Computed values

According to phonons alone in PBEsol, with the spins held in order, at 300 K, Sn6Fe6Hf in No. 191 has a ρph(300 K) of 110.10 micro-ohm cm and an electronic mean free path ℓ (300 K, phonon scattering only) of 4.3 nm.
According to hybrid DFT (HSE06), Be3As2 in No. 2 has a calculated minimum vertical gap between the valence and conduction bands of 1.58 eV.
According to r²SCAN+rVV10, Bi2Mg2Na in No. 12 has a volume per atom of 29.2 A^3/atom.
At the hybrid DFT (HSE06) level, Bi2YO3Cl3 in No. 129 shows a volume per atom of 19.4 A^3/atom.